First-principles data

Within RPBE on rescaled r²SCAN geometries, interstitial Br in Pd (space group Fm-3m) (under 1 bar of Br2, if no compound forms) (remark: not checked against measurements; run without spin, though r2SCAN would give the crystal moments; the small cell strains the interstitial, raising its energy) is found to have a base-10 logarithm of the solid solubility of bromine at 100 °C in atoms per matrix atom of -59.9, a base-10 logarithm of the solid solubility of bromine at 400 °C in atoms per matrix atom of -35.5 and a base-10 logarithm of the solid solubility of bromine at 800 °C in atoms per matrix atom of -24.1.